Simulation summary

Within r2SCAN+rVV10, the (210) surface of InGa3As4 (P-43m) (ending in half a plane of Ga over As, Ga (out of InGa) and As, from the bulk band edges) is found to have an electron affinity (EA) of 4.25 eV. The (012) surface of Sb2S6O21 (P-1) (ending in O (out of SbSO) over SO (out of SO4), 2 O, Sb (out of SbO), half a plane of O, O (out of SbO), SO, S, 3 O (out of SO4), O, 3 O, O, S2O6, SbS (out of SbSO) and SbSO, from the bulk band edges) was studied in HSE06, where its electron affinity (EA) equals 3.42 eV. Within r2SCAN, tetragonal Ru₂Ge₃ (001) (outermost layer 2 Ge, subsurface Ru, from the bulk band edges) is found to have an electron affinity (EA) of 3.82 eV. Within r2SCAN+U, monoclinic Na₂VO₈P₂ (100) (P2₁/c, #14) (outermost layer O (out of NaO), subsurface Na (out of NaO) and OP, from the bulk band edges) is found to have an electron affinity (EA) of 4.09 eV. monoclinic VMgBiO₅ (102̄) (P2₁/c, #14) (outermost layer half a layer of O, subsurface half a layer of O and Mg, from the bulk band edges) was studied in r2SCAN, where its electron affinity (EA) equals 4.26 eV. monoclinic ordered CuAlTe₀.₅S₁.₅ (111̄) (C2, #5) (outermost layer Al, subsurface 2 S, from the bulk band edges) was studied in HSE06, where its electron affinity (EA) equals 3.50 eV. rhombohedral PtHo₇I₁₂ (314̄2) (R3̄, #148) (outermost layer Ho, subsurface Ho₅PtI₁₂, from the bulk band edges) was studied in r2SCAN+rVV10 (remark: 4f levels left out), where its electron affinity (EA) equals 3.20 eV. The (11-1) surface of Cu2ScO4 (C2/c) (ending in O over ScO, from the bulk band edges) was studied in HSE06, where its electron affinity (EA) equals 4.83 eV. Within r2SCAN+U+rVV10, monoclinic C₄H₈K₂N₄NiO₁₀ (011) (P2₁/c, #14) (outermost layer 2 H, subsurface H, from the bulk band edges) is found to have an electron affinity (EA) of 2.05 eV. orthorhombic Sr₃BCNCl₂ (201) (Pnma, #62) (outermost layer SrCl (out of Sr₂CCl), subsurface N, SrB, SrC (out of Sr₂CCl) and CCl, from the bulk band edges) was studied in HSE06, where its electron affinity (EA) equals 0.57 eV. Within r2SCAN, stannite copper magnesium tin sulfide (102) (outermost layer Cu₂MgSnS₄, subsurface Cu₂MgSnS₄, from the bulk band edges) is found to have an electron affinity (EA) of 4.76 eV. Within r2SCAN, the (101) surface of CsSbClF3 (I-42m) (ending in half a plane of F over half a plane of F and F, from the bulk band edges) is found to have an electron affinity (EA) of 2.71 eV. Within r2SCAN, melilite-type Be₂Dy₂GeO₇ (101) (outermost layer BeO (out of BeO₂), subsurface O (out of BeO₂) and DyO, from the bulk band edges) (remark: 4f levels left out) is found to have an electron affinity (EA) of 2.20 eV. Within HSE06, monoclinic In₅Bi₃S₁₂ (201̄) (C2/m, #12) (outermost layer half a layer of In, subsurface 2 S, from the bulk band edges) is found to have an electron affinity (EA) of 5.04 eV. monoclinic Co₂BiBP₂O₁₀ (010) (P2₁/m, #11) (outermost layer half a layer of O, subsurface half a layer of O, P, Co, O, O, BiBO₂, O, O, Co, P and 2 O, from the bulk band edges) was studied in r2SCAN+U, where its electron affinity (EA) equals 5.27 eV. Within r2SCAN+U+rVV10, triclinic Mo₆NaCl₁₃ (001) (P1̄, #2) (outermost layer Cl, subsurface Na, from the bulk band edges) is found to have an electron affinity (EA) of 3.44 eV. cubic Mg₃NF₃ (210) (Pm3̄m, #221) (outermost layer Mg₂NF, subsurface MgF₂, from the bulk band edges) was studied in r2SCAN, where its electron affinity (EA) equals 0.71 eV. Within HSE06, monoclinic Mo₂InBi₃O₁₂ (100) (C2/c, #15) (outermost layer O, subsurface O and Mo, from the bulk band edges) is found to have an electron affinity (EA) of 3.69 eV. tetragonal ordered CdTe₀.₅Se₀.₂₅S₀.₂₅ (001) (I4̄2m, #121) (outermost layer half a layer of Cd, subsurface 2 Te, from the bulk band edges) was studied in r2SCAN+rVV10, where its electron affinity (EA) equals 4.42 eV. Within r2SCAN, the (111) surface of SrPdO3 (C2221) (ending in SrO2 over Pd, from the bulk band edges) is found to have an electron affinity (EA) of 4.15 eV. The (001) surface of MgAl2TeSe3 (P1) (ending in half a plane of Al over Te, from the bulk band edges) was studied in r2SCAN+rVV10, where its electron affinity (EA) equals 3.65 eV. monoclinic ZnGd₂O₄ (001) (C2/m, #12) (outermost layer O, subsurface Gd, from the bulk band edges) was studied in r2SCAN, where its electron affinity (EA) equals 2.67 eV. Within HSE06, the (101) surface of Cs2TlBr5 (Pnma) (ending in 2 Br over Cs, TlBr (out of CsTlBr), Cs (out of CsTlBr), Br and 2 Br, from the bulk band edges) is found to have an electron affinity (EA) of 4.07 eV. Within HSE06, monoclinic Sc₂Se₂S (131) (C2/m, #12) (outermost layer S, subsurface Sc₄Se₄, from the bulk band edges) is found to have an electron affinity (EA) of 4.21 eV.